Calculations on F on O's site next to N on O's site in α-Al2O3 (space group R-3c) (charge 0, C1 symmetry) with HSE06 at r2SCAN's lattice yield a mean distance from N to 4 Al neighbours (for the defect's N) of 1.859 Å and a mean distance from F to 2 Al neighbours (for the defect's F) of 1.893 Å.